HSE06 hybrid DFT predicts that single Al adatom on a freestanding 1T-ZrSe2 monolayer (remark: such sites, shapes and spins missed their lab check) has a height of the Al atom above the sheet's outer atomic plane (charge +1) of 1.69 Å and a Bader charge of the Al atom (charge +1) of 0.94 e.
PBEsol ΔSCF on r2SCAN geometries predicts that a complex of substitutional hafnium on the indium site and a fluorine interstitial in InGaZnO4 [P2/m] (Ga and Zn ordered in rows, charge 0, on the In site with 6 O at 2.17 to 2.23 Å, atom: F with 1 Hf at 2.20 Å, 7 O at 2.27 to 2.69 Å, 2 Zn at 2.29 Å, 1 Ga at 2.32 Å and 2 In at 2.54 to 2.55 Å, part of the defect) (remark: such values missed their lab check, which had only other elements) has a core-level F 1s binding-energy shift (relative to F on O's site at charge +1) of -1.80 eV.
a collision-limit estimate on CCSD(T)//PBE0-D3(BJ) with Lindemann falloff predicts that the gas-phase reaction Al(N(CH3)2)(C2H5)2 → Al(N(CH3)2)(C2H5)(CH2) + CH3 (remark: not checked against measurements) has a log10 of an upper bound on the rate constant in s⁻¹ (300 °C, in 100 Pa of N2) of -11.9.
scalar-relativistic PBE0 gives a neutral V atom interacting with a neutral As atom in vacuum (lowest electronic state found, relative to the separate atoms) (remark: not checked against measurements) an interaction energy (0.6 Å apart) of 696.1 eV, an interaction energy (0.7 Å apart) of 419.1 eV, an interaction energy (0.8 Å apart) of 264.1 eV, an interaction energy (0.9 Å apart) of 167.8 eV, an interaction energy (1 Å apart) of 106.4 eV and an interaction energy (1.1 Å apart) of 67.37 eV.
DFT (PBEsol) predicts that perovskite CaTiO3 with 1 Ti for Ca and 1 Ca vacancy in 8 formula units (lowest arrangement found, stress-free, space group Pmm2, pseudocubic axes a ≤ b ≤ c, single domain at 0 K and fixed strain) (remark: the same calculation in r2SCAN+rVV10 missed its lab check; the cell is polar, so this may be a frozen ferroelectric's response; r2SCAN+rVV10 overestimates undoped CaTiO3's permittivity) has a permittivity between fields of ±1 MV/cm (along a) of 118, a polarization induced by 1 MV/cm (along a) of 10.33 μC/cm² and an energy density stored at 1 MV/cm (along a) of 4.30 J/cm³.
HSE06 on r2SCAN+rVV10 geometries predicts that layered hexagonal (held flat) GaN with B on 8.33% of the cation sites (clamped to the wurtzite phase's (0001) plane at +3% biaxial strain, one quasi-random Ga44B4N48 cell) (remark: not checked against measurements) has a highest filled level relative to the wurtzite film's (aligned at the anions) of 0.02 eV and a lowest empty level relative to the wurtzite film's (aligned at the anions) of 0.07 eV.
rev-vdW-DF2//r2SCAN+rVV10 predicts that the reaction HfCl4 → HfCl3* + Cl* at a full inhibitor layer of ethanol (bound by EtOH → C2H5O* + ½ H2; 6.7 per nm²), less one molecule per cell, on clean (110) surface of tungsten (1.48 nm² cell) (remark: not checked against measurements; the inhibitors move aside, over an unknown barrier; the reference layer relaxed to a lower form) has a reaction energy (from the separated reactants to the adsorbed products) of -1.22 eV.
DD-r2SCAN gives a titanium interstitial in m-HfO2 (net spin 0 μB at charge +4 and 1 μB at charge +3) (remark: the host also self-traps holes; such values missed their lab check) a vertical emission energy if radiative (hole capture at charge +3) of 1.07 eV and a vertical photoionization energy (hole release from charge +4) of 3.89 eV.